Simulation summary

With r2SCAN+rVV10, we obtain for Co4Be3Ge (space group P4/mmm) a ΔH_f of -0.21 eV atom⁻¹.
With r2SCAN+rVV10, we obtain for RhAsSe (space group P213) a volume per atom of 17.5 Å³ per atom.
With r²SCAN, we obtain for the (1 0 3) surface plane of bismuth oxytelluride (space group I4/mmm) a specific surface energy of 0.42 J/m^2.
With the study of doping limits (r2SCAN+rVV10, against HSE06's band edges), we obtain for RbBiS2 (space group R-3m) an n-type dopability limit below the conduction-band minimum (CBM) of -0.02 eV and a Fermi-level limit for hole doping, measured upward from the top of the valence band of 0.60 eV.
With HSEsol, we obtain for CsRb7Na16Sb8Se32 (space group I-42m) a volume per atom of 31.6 Å³ per atom.
Calculations on the (1 0 3) surface plane of defect chalcopyrite manganese selenogallate with r²SCAN yield a specific surface energy of 0.54 J/m^2.
With r²SCAN, we obtain for the (102) surface of AgCuAl2Te4 (space group I-4) a specific surface energy of 0.39 J/m^2.
Calculations on the (0 0 1) surface plane of V5Mn6Ga (space group Immm) (slab: large) with RPBE yield an E_ad of C using RPBE of 1.10 eV, an E_ad of O using RPBE of -2.01 eV and a carbon adsorption energy minus oxygen adsorption energy calculated with the RPBE functional of 3.11 eV.
Calculations on the (1 0 1) surface plane of Ni4CuZn3 (space group I4/mmm) (spin-restricted) with r²SCAN yield a specific surface energy of 1.79 J/m^2.
Calculations on Hg3CdTe4 (space group P-43m) with r2SCANh yield a volume per atom of 35.1 Å³ per atom.
With r²SCAN, we obtain for rock salt vanadium monohydride (face: (1 1 1)) a (111) surface energy (lowest-energy termination) of 0.90 J/m^2 and a work function Φ of the (111) surface (lowest-energy termination) of 4.72 eV.
Calculations on Zr3O (space group R32) with r2SCAN+rVV10 yield a magnetization M of 0.00 Bohr magnetons per atom.
With HSE, we obtain for ScInTe3 (space group Cmc21) a calculated electronic band gap of 1.05 eV.
With HSE06 with spin-orbit coupling where it matters, at 300 K, we obtain for zinc blende gallium(III) arsenide a hole density-of-states effective mass (HSE06) of 0.60 mₑ.
With r²SCAN, we obtain for ZnGa2GeN4 (space group Pmn21) a volume per atom of 11.4 Å³ per atom.
With r2SCAN+rVV10, we obtain for NaRhSe2 (space group R-3m) a shear elastic modulus of 33 GPa and an E-modulus of 85 GPa.
Calculations on Ga2SiTe (space group I-42d) with derived from HSE06+D3, and from the study of doping limits (r2SCAN, against HSE06's band edges) yield a Fermi energy range ΔE_F between the two doping limits of 0.82 eV.
Experiment gives Ba2SiS4 (Pnma) a density of 3.93 g/cm³ (orthorhombic, X-ray density). Calculations on barium orthothiosilicate (space group Pnma) with r²SCAN yield a mass per unit volume of 3.85 g/cc, a decomposition energy (negative if stable) of 8 meV atom⁻¹ and a cohesive energy (E_coh) of 4.81 eV atom⁻¹.
Calculations on the (0001) surface plane of Sc2S (space group R-3m) with r2SCAN+rVV10 yield a specific surface energy of 1.45 J/m^2.
Calculations on orthorhombic MgSiN2 (space group Pna21) with DD-RSH-CAM yield a calculated DD-RSH-CAM direct–fundamental gap difference E_g,dir − E_g of 0.47 eV.
Calculations on V2O3(SeO4)2 (space group C2/c) with r²SCAN yield a B_0 of 36 GPa.
Calculations on Fe5B6 (space group Cmmm) with r²SCAN yield a ΔH_f of -0.19 eV atom⁻¹.
With r²SCAN, we obtain for TmBi2O4Br (space group P4/mmm) a mass per unit volume of 8.86 g/cc and a decomposition energy (negative if stable) of -56 meV atom⁻¹.
Calculations on ScHfGaGe3 (space group Amm2) with GGA-PBEsol yield a magnetization M of 0.00 Bohr magnetons per atom.
With derived from HSE06, and from the study of doping limits (r2SCAN+rVV10, against HSE06's band edges), we obtain for defect chalcopyrite cadmium selenogallate a Fermi energy range ΔE_F between the two doping limits of 1.59 eV.
Calculations on the (0 0 1) surface plane of W2Al (space group P42/mnm) with r²SCAN yield a specific surface energy of 2.60 J/m^2.
With r²SCAN, we obtain for CuCrHfSe4 (space group Imma) a mass per unit volume of 6.66 g/cc, a decomposition energy (negative if stable) of 5 meV atom⁻¹ and a cohesive energy (E_coh) of 4.42 eV atom⁻¹.
Calculations on Ca8Ta11VO38 (space group P2) (no spin) with r2SCANh yield a mass per unit volume of 6.28 g/cc.
With r²SCAN, we obtain for the (10-10) surface plane of Ti9C2O4 (space group P-3c1) a work function of 3.26 eV.
With r2SCAN+rVV10, we obtain for a neutral Cu-site vacancy in YCu2Te3 (space group C2/m) (Cu-rich growth conditions) an E_f of 0.55 eV.
Calculations on CeRuRh (space group Imma) with r²SCAN yield a B_0 of 169 GPa.
Calculations on the (1 1 1) surface plane of MgTi3 (space group Pm-3m) with r²SCAN yield a specific surface energy of 1.65 J/m^2.